{"compound": "Ag1 Ni1", "space_group": "Pmma", "method": "r2SCAN", "remark": "doubtful", "mean Fermi velocity [10⁵ m/s]": 2.959}
{"compound": "Hg1 O2 Zn1", "space_group": "R3̄m", "method": "PBEsol", "mean electron effective mass [electron masses]": 0.33}
{"compound": "Cd1 K1 O2 Rb1", "space_group": "I4mm", "system": "-3% biaxial strain in the (001) plane", "method": "PBEsol", "hole mass (harmonic mean over directions) [m_e]": 1.846, "median energy of the optical transitions [eV]": 5.517, "energy relative to the unstrained cell [meV/atom]": 6.010, "mean in-plane stress, positive in tension [GPa]": -1.351}
{"compound": "Ti", "space_group": "R-3m", "system": "-1.6% uniaxial strain along [1-100]", "method": "AM05", "density of states within about 0.2 eV of the Fermi level [states/eV per atom]": 1.276, "mean Fermi velocity [10⁵ m/s]": 2.668}
{"compound": "ZrCu4Al8", "space_group": "I4/mmm", "method": "PBEsol", "lowest optical phonon at the zone centre (negative if imaginary) [cm⁻¹]": 84.52}
{"compound": "Ge1 Pb3 Si10", "space_group": "R3m", "method": "r2SCAN", "density [g/cm³]": 4.816, "mean distance to the nearest neighbour [Å]": 2.411, "lattice constant a [Å]": 4.069, "lattice constant c [Å]": 70.34, "mean distance from the Pb site to its 4 nearest neighbours [Å]": 2.645}
{"compound": "Cr1 Ta8", "space_group": "I4/mmm", "method": "r2SCAN", "density of states within about 0.2 eV of the Fermi level [states/eV per atom]": 1.222}
{"compound": "Fe13 Ge3", "space_group": "Pm3̄m", "system": "+3% uniaxial strain along [111]", "method": "HSE06", "density of states within about 0.4 eV of the Fermi level [states/eV per atom]": 0.303, "spin polarisation near the Fermi level [%]": -24.02, "largest spin moment on one atom [μB]": 3.150}
{"compound": "Mg1 S6 Zn5", "space_group": "C222", "system": "-1% uniaxial strain along [001]", "method": "evGW0@PBEsol", "theoretical band gap [eV]": 3.72}
{"compound": "C4 Hf4 Zr1", "space_group": "I4/m", "method": "N12", "density of states within about 0.2 eV of the Fermi level [states/eV per atom]": 0.248}
{"compound": "B3 Mn2", "space_group": "Cmcm", "system": "no spin", "method": "HSE06", "theoretical band gap [eV]": 0.00}
{"compound": "Ag5 Sn2", "space_group": "P1̄", "system": "-0.8% biaxial strain in the (010) plane", "method": "TM", "density of states within about 0.2 eV of the Fermi level [states/eV per atom]": 0.327}
{"compound": "Au1 Cu1 Pd6", "space_group": "P2/m", "system": "on the lattice of Ni6CuAu", "method": "r2SCAN", "mean distance to the nearest neighbour [Å]": 2.490, "mean distance from the Pd site to its 12 nearest neighbours [Å]": 2.547}
{"compound": "C1 Sb1 V2", "space_group": "P6₃/mmc", "system": "+3% biaxial strain in the (0001) plane", "method": "r2SCAN", "strain normal to the (0001) plane [%]": -2.341}
{"compound": "Cr7 Pb1", "space_group": "I4/mmm", "method": "PBEsol", "remark": "doubtful", "formation energy [eV per atom]": 0.35}
{"compound": "C3 Ge2 Sn3", "space_group": "Pm", "system": "+1.5% uniaxial strain along [100]", "method": "PET-OMAD-S (machine-learned potential)", "energy relative to the unstrained cell [meV/atom]": 1.266, "uniaxial stress, positive in tension [GPa]": 1.528}
{"compound": "AgSe", "space_group": "I4/m", "system": "-2.4% uniaxial strain along [001]", "method": "HSE06", "density of states within about 0.2 eV of the Fermi level [states/eV per atom]": 0.274}
{"compound": "Br4 Cl2 In2 Pd1", "space_group": "I4/mmm", "system": "-1.5% uniaxial strain along [001]", "method": "r2SCAN", "volume [Å³ per atom]": 28.5}
{"compound": "Ga1 O8 Pb4 Ta1", "space_group": "Cmmm", "system": "on the lattice of Ba4GaTaO8", "method": "PBEsol", "onset of strong absorption (10 per μm) [eV]": 2.770, "reflectance at 589 nm [%]": 28.16, "refractive index at 589 nm": 3.222, "extinction coefficient at 589 nm": 0.339, "refractive index at 193 nm": 1.949, "extinction coefficient at 193 nm": 2.095}
{"compound": "Ca3 Mg1", "space_group": "Cmcm", "method": "PBEsol", "volume [Å³ per atom]": 36.3}
{"compound": "C1 Ge4 Si3", "space_group": "R3m", "system": "-1.5% biaxial strain in the (11-20) plane", "method": "PBEsol", "volume [Å³ per atom]": 18.5}
{"compound": "Au2 Se4 Sn1 Sr1", "space_group": "I222", "method": "r2SCAN", "longest distance from Sr to its first shell of neighbours [Å]": 3.188}
{"compound": "C₁₄H₈Se₂", "space_group": "Pbca", "method": "r2SCAN+D3(BJ)", "theoretical smallest direct gap [eV]": 2.713}
{"compound": "C14 Cl8 S2", "space_group": "P2₁/c", "method": "B3PW91", "remark": "doubtful: differences from other cells or methods may come from unequal k-meshes, smearings or other settings", "theoretical smallest direct gap [eV]": 3.415}
{"compound": "Cr4 V9", "space_group": "R3̄m", "method": "PET-OMat-S (machine-learned potential)", "shear modulus (Hill average) [GPa]": 48.78, "Young's modulus (Hill average) [GPa]": 134.0, "elastic constant C11 [GPa]": 255.9, "elastic constant C12 [GPa]": 131.1, "elastic constant C13 [GPa]": 147.3, "elastic constant C33 [GPa]": 224.8}
{"compound": "C7 Mo3 Si4", "space_group": "R3m", "system": "at 2.5 GPa", "method": "PBEsol", "remark": "doubtful: the average over energy may be far from the value at the Fermi level itself, and can even change the other way", "density of states within about 0.4 eV of the Fermi level [states/eV per atom]": 0.354}
{"compound": "Pt1 S4 Se2 Ta2", "space_group": "C2/m", "method": "r2SCAN+D3(BJ)", "formation energy [eV per atom]": -0.97}
{"compound": "Hf1 Pt2 Se6", "space_group": "C2/m", "method": "rev-vdW-DF2", "theoretical band gap [eV]": 0.32}
{"compound": "Al1 Nb1 O6 Sr2", "space_group": "I4/mmm", "system": "P4/mmm order with 100% unlike pairs", "method": "PBEsol", "energy relative to the P4/mmm order with 33% unlike pairs [meV/atom]": -55.86}
{"compound": "Al2 Fe2 Hf2 Pd1 Rh1", "space_group": "P4̄m2", "method": "HSE06", "net magnetic moment [μB per atom]": 0.12}
{"compound": "Fe1 O6 Rb2 Se2", "space_group": "R3̄m", "method": "r2SCAN", "net magnetic moment [μB per atom]": 0.36}
{"compound": "Ba2 O6 Pb1 U1", "space_group": "Fm3̄m", "method": "r2SCAN", "volume [Å³ per atom]": 18.0}